harmonic transition-state theory on optB88-vdW//rev-vdW-DF2 run on reaction of adsorbed Al(CH3)3Cl with adsorbed RuCl(CO)3 to form adsorbed Ru(CH3)Cl(CO)3 and Al(CH3)2Cl on Ru(0001) (remark: the same calculation in rev-vdW-DF2 missed its lab check on barriers; a bond is so stretched that an adsorbate may be little more than its pieces; close to its periodic image, so may depend on the cell's size; the barrier may be far too high, as the path may not begin at the reactant's lowest pose; the path may not begin at the reactant's pose; only an estimate, as no saddle converged) finished: log10 of the site-normalized forward rate constant in s⁻¹ at unit coverages, 200 °C = -9.0, log10 of the site-normalized forward rate constant in s⁻¹ at unit coverages, 300 °C = -4.9, log10 of the site-normalized forward rate constant in s⁻¹ at unit coverages, 400 °C = -2.0
optB88-vdW//rev-vdW-DF2 run on adsorbed cyclo-CH2CH2CH2CH2CHCH on hexagonal MoSi2(10-11) with Si termination (remark: the same calculation in rev-vdW-DF2 missed its lab check on binding energies) finished: adsorption free energy in the harmonic approximation at 200 °C and 10 Pa = -0.01 eV, adsorption free energy in the harmonic approximation at 300 °C and 10 Pa = 0.27 eV, adsorption free energy in the harmonic approximation at 400 °C and 10 Pa = 0.55 eV
r²SCAN+rVV10 with PBEsol's Born charges and ε∞ run on (Ta + N)-doped rutile TiO2 (8-f.u. cell, 1 Ti replaced with Ta, 1 O replaced with N), T = 0 K, single domain, strain fixed at the zero-stress geometry, most favorable configuration found, SG Cm, ideal rutile cell axes, a ≤ b (remark: this method missed its lab check; the cell is polar, so this may be a frozen ferroelectric's response; undoped rutile TiO2 comes out much too soft) finished: avg. static dielectric constant κ = 149, static κ along the a axis = 137, static permittivity εb = 137, static dielectric tensor component εcc = 173
HISS + transition-state theory with a kT/h prefactor run on an O vacancy near the interface of SiO2 on the polar faces of GaN, 0.7 Å into the amorphous SiO2 from interface 1, the Ga face, (0001), of GaN against SiO2, total charge 0, reaction: the O vacancy + H2 → 2 H on its cations (remark: one path at one site in one model; not checked against measurements) finished: log10 of the forward rate constant (s⁻¹) from the ZPE-corrected barrier at 125 °C = 7.2, log10 of the forward rate constant (s⁻¹) from the ZPE-corrected barrier at 400 °C = 9.8, zero-point-corrected log10 of the reverse reaction rate in s⁻¹ at 125 °C = -11.0, zero-point-corrected log10 of the reverse reaction rate in s⁻¹ at 400 °C = -1.0
LAK on r²SCAN geometries run on a-In-Ga-O (cation ratio In:Ga = 3:1), O atom (bonded to 2 In and 2 Ga; 3.53 Å from the defect) at interstitial H (charge -1; as a hydroxyl; nearest metals In at 2.4 Å, In at 2.5 Å, In at 2.6 Å, Ga at 2.9 Å and In at 2.9 Å) (remark: such values missed their lab check; a learned potential made the glass; it may ionize in a larger cell; metals trap two of the electrons, and in HSE06 such forms are almost never as stable as charge +1) finished: nuclear quadrupole coupling constant C_Q of ¹⁷O = -3.44 MHz
ωB97M-V//PBE0-D3(BJ) run on gaseous [Mo(OH)5]2 (remark: a ground state's spin is unsure) finished: spin multiplicity of the ground state = 3
rev-vdW-DF2//r²SCAN+rVV10 run on a-Ta2O5 with an OH site density of 4.7 sites/nm², reaction Mo(NMe2)4 → Mo(NMe2)3* + NMe2* (with one of the surface's OH2 pulled off it and onto the Mo in the product's settled form; Mo(NMe2)4 = tetrakis(dimethylamido)molybdenum), 1.27 nm² periodic slab model (remark: r2SCAN+rVV10 missed its lab check on barriers; from a constrained structure, not a true saddle; one patch of a glass that a learned potential made; the slab has a lower form) finished: activation barrier from the adsorbed state = -0.05 eV, ΔE‡ relative to the separated reactants = -1.43 eV
ωB97X-D3(BJ) run on gaseous Zr(O)H⁻, singlet, anion of: hydridooxozirconium finished: Zr-O internuclear distance = 1.751 Å, Zr-H internuclear distance = 1.923 Å, θ_H-Zr-O = 107 °
DD-r²SCAN run on monoclinic HfO2 (P21/c, No. 14), pair made of an interstitial fluorine atom and an interstitial hydrogen atom (F_i–H_i), ground-state structure at each charge state q (remark: not checked against measurements) finished: defect relaxation volume for q = 0 = 5.1 Å³, slope of the defect formation energy versus biaxial strain in the (001) plane (tensile positive) for charge state 0 = 21 meV/%, formation energy change per unit tensile strain under [100] uniaxial stress, defect charge 0 = 14 meV/%
HSE06 ΔSCF on r²SCAN geometries run on amorphous 3:1:2 indium-gallium-zinc oxide, In atom (neighbours O at 2.11, 2.13, 2.27, 2.30 and 2.34 Å; H at 1.85 Å; nearest metal Zn at 3.05 Å; 1.85 Å from the defect) at an O vacancy holding one H (charge -1; as H on metal; the missing O was bonded to 4 In; nearest metals In at 1.9 Å, In at 2.0 Å, In at 2.3 Å, In at 2.3 Å and Ga at 3.5 Å) (remark: not checked against measurements; a learned potential made the glass; metals trap two of the electrons, and in HSE06 such forms are almost never as stable as charge +1; without the cell's charged background, about 0.2 eV higher per unit of positive charge) finished: XPS chemical shift ΔEb of the In 3d level relative to its mean in the defect-free film = 0.11 eV
ωB97M-V//PBE0-D3(BJ) run on gas-phase reaction TiBr4 + H2O → TiBr3(OH) + HBr (remark: not checked against measurements; the barrier from the reactants' complex may be much higher) finished: ΔH‡ (298 K), one step, relative to separated reactants = 43.3 kJ mol⁻¹, ΔG^‡ at 298 K, 1 bar for one step, referenced to isolated reactants = 80 kJ mol⁻¹, ΔG^‡ at 500 K, 1 bar for one step, referenced to isolated reactants = 107 kJ mol⁻¹, ΔG^‡ at 700 K, 1 bar for one step, referenced to isolated reactants = 133 kJ mol⁻¹
PBEsol on r²SCAN+rVV10 geometries run on c-CeO2(110) (fluorite, Fm-3m, free-standing slab, 4 cation layers), pristine surface (remark: not checked against measurements) finished: specific surface energy (mean of both faces) = 1.12 J m⁻², energy relative to the bulk cubic (fluorite, Fm-3m) phase = 728.7 meV per cation, absolute difference in E_vac between the top and bottom surfaces = 0.00 eV
r²SCAN on r²SCAN+rVV10 geometries run on bare, unpassivated (110) RuAl, reacted W(CO)6 (split into C4O4W (on Al and Ru) and 2 × CO (on Ru)), adsorbed at a surface density of 1.00 × 10¹⁴ per cm² (remark: other products may be lower) finished: adsorbate-modified work function = 5.71 eV
DFT (r2SCAN) run on amorphous 4:1:1 indium-gallium-zinc oxide, In atom (bonded to 5 O at 2.08 to 2.17 Å) (the higher in coupling of 2 such), quenched structure 2, no defects (remark: such values missed their lab check, which had only other elements; a learned potential made the glass) finished: quadrupole coupling constant C_Q of ¹¹⁵In = 267 MHz, electric-field-gradient (EFG) asymmetry η = 0.78
harmonic transition-state theory on r²SCAN+rVV10//rev-vdW-DF2 run on Mo(CH3)I3* → MoI3* + CH3* on Mo(110) (remark: the same calculation in rev-vdW-DF2 missed its lab check on barriers; DFT didn't follow the whole path; the saddle is mainly another motion than the bond's breaking; further bonds break past the saddle) finished: decadic logarithm of the forward rate coefficient in s⁻¹ at 200 °C = 6.1, decadic logarithm of the forward rate coefficient in s⁻¹ at 300 °C = 7.2, decadic logarithm of the forward rate coefficient in s⁻¹ at 400 °C = 7.9
CCSD(T)//ωB97X-D3(BJ) run on dissociation of an isolated Si3H8 molecule into SiH(SiH3)2 and H⁻ upon capture of a free electron (remark: not checked against measurements) finished: thermodynamic threshold (T = 0 K) = 2.95 eV